Simulation summary

PBEsol on r2SCAN geometries run on HfN [No. 225], vacancy-mediated migration of Au, on N's site, paired with a vacancy of N (remark: the same calculation in r2SCAN missed its lab check) finished: Q at fixed vacancy concentration = 3.37 eV